First-principles data

[r2SCAN] rhombohedral Ba3(BO3)2 (R-3c): electron mass (in the ab plane) = 0.62 m_e, electron mass (along c) = 0.37 m_e
[r²SCAN+rVV10] monoclinic Cs2La2HfS6 (C2/m): electron mass (along b) = 0.51 m_e, electron mass (at 4° from [101]) = 0.80 m_e, electron mass (at 7° from [10−1]) = 2.5 m_e
[r²SCAN+rVV10] triclinic (C4H4N2)(C4H4O4) (P-1): electron mass (at 14° from [011]) = 1.4 m_e, electron mass (at 19° from [1−10]) = 3.1 m_e, electron mass (at 14° from [11−1]) = 4.4 m_e
[r²SCAN+rVV10] C9H8ClCoN3O3 (Cc): electron mass (along b) = 4.6 m_e, electron mass (at 2° from a) = 16 m_e
[r²SCAN+rVV10] trigonal Cs3CaCd2Br9 (P-3m1): electron mass (in the ab plane) = 0.27 m_e, electron mass (along c) = 0.36 m_e
[r²SCAN+rVV10] Tl2Sm2NpS6 (C2/m): electron mass (along a) = 2.7 m_e, electron mass (along b) = 3.2 m_e, electron mass (normal to the ab plane) = 24 m_e
[r²SCAN+rVV10] ramanite-(Rb) (RbB5O6(OH)4·2H2O): electron mass (along b) = 0.56 m_e, electron mass (along c) = 0.58 m_e, electron mass (along a) = 0.65 m_e
[r²SCAN+rVV10] orthorhombic BaSeS (Cccm): electron mass (along b) = 0.15 m_e, electron mass (along a) = 1.5 m_e, electron mass (along c) = 3.2 m_e
[r2SCAN] tetragonal YTeF (P4/nmm): electron mass (in the ab plane) = 0.24 m_e, electron mass (along c) = 22 m_e
[r²SCAN+rVV10] monoclinic C13H13ClN2O3 (P2_1): electron mass (along b) = 2.2 m_e, electron mass (along a) = 4.0 m_e
[r2SCAN] rhombohedral K3B6O10Br (R3m): electron mass (in the ab plane) = 0.53 m_e, electron mass (along c) = 0.49 m_e
[r2SCAN] monoclinic FeSeS (P2_1/c): electron mass (along b) = 1.3 m_e, electron mass (along [10−1]) = 1.7 m_e, electron mass (along [101]) = 2.6 m_e
[r²SCAN+rVV10] monoclinic MgSc2Br6 (C2/m): electron mass (along b) = 0.93 m_e
[r²SCAN+rVV10] SiSCl (P-1): electron mass (at 4° from a) = 0.29 m_e, electron mass (at 5° from c) = 1.1 m_e, electron mass (at 4° from the normal to the ac plane) = 5.3 m_e
[r²SCAN+U+rVV10] monoclinic TlFe2Br8 (C2/m): electron mass (at 2° from [10−1]) = 3.5 m_e, electron mass (at 26° from the normal to the ab plane) = 7.2 m_e, electron mass (along b) = 10 m_e
[r²SCAN+rVV10] tetragonal Cs4BiSbCl12 (I4_1/amd): electron mass (in the ab plane) = 6.7 m_e, electron mass (along c) = 22 m_e
[r²SCAN+rVV10] tetragonal Ba3SnS5 (I4/mcm): electron mass (in the ab plane) = 0.81 m_e, electron mass (along c) = 0.89 m_e
[r²SCAN+rVV10] orthorhombic YI2F (Immm): electron mass (along a) = 0.29 m_e, electron mass (along c) = 1.8 m_e, electron mass (along b) = 3.2 m_e
[r²SCAN+rVV10] tetragonal Ga2SbTe4 (P4/nnc): electron mass (in the ab plane) = 0.37 m_e, electron mass (along c) = 0.19 m_e
[r²SCAN+U] tetragonal Cs3MnF6 (I4/mmm): electron mass (in the ab plane) = 2.4 m_e
[r²SCAN+rVV10] tetragonal Ba2HfTe2S2 (I4/mmm): electron mass (in the ab plane) = 0.20 m_e
[r²SCAN+rVV10] orthorhombic Rb2CoCrSe4 (Fddd): electron mass (along a) = 1.7 m_e, electron mass (along b) = 5.5 m_e
[r2SCAN] Li3TbY2Se6 (C2/m): electron mass (along b) = 0.42 m_e, electron mass (along a) = 0.43 m_e, electron mass (normal to the ab plane) = 0.55 m_e
[r²SCAN+U] Tl3NiMn2F9 (P-3m1): electron mass (in the ab plane) = 0.65 m_e, electron mass (along c) = 0.84 m_e
[r2SCAN] monoclinic Rb3InSi5O12(OH)2 (Cc): electron mass (at 9° from [10−1]) = 0.47 m_e, electron mass (along b) = 0.48 m_e, electron mass (at 16° from [101]) = 0.50 m_e
[r2SCAN] CsTlF2 (C2/m): electron mass (along b) = 0.52 m_e, electron mass (along a) = 0.65 m_e, electron mass (normal to the ab plane) = 1.5 m_e
[r²SCAN+rVV10] rhombohedral Tl4Y3BiS8 (R-3m): electron mass (in the ab plane) = 0.43 m_e, electron mass (along c) = 0.34 m_e
[r2SCAN] tetragonal NaBiCu2F8 (I422): electron mass (in the ab plane) = 20 m_e
[r²SCAN+rVV10] monoclinic C12H17NO7 (C2): electron mass (at 22° from the normal to the ab plane) = 5.1 m_e, electron mass (along [10−1]) = 18 m_e, electron mass (along b) = 24 m_e
[r2SCAN] tetragonal Ac2CuAlO6 (P4/mmm): electron mass (in the ab plane) = 3.6 m_e, electron mass (along c) = 0.93 m_e
[r²SCAN+U] tetragonal CuMg14NiO16 (P4/mmm): electron mass (in the ab plane) = 36 m_e, electron mass (along c) = 1.5 m_e
[r2SCAN] triclinic CuSn(BO3)2 (P-1): electron mass (at 9° from a) = 11 m_e, electron mass (at 8° from [01−1]) = 18 m_e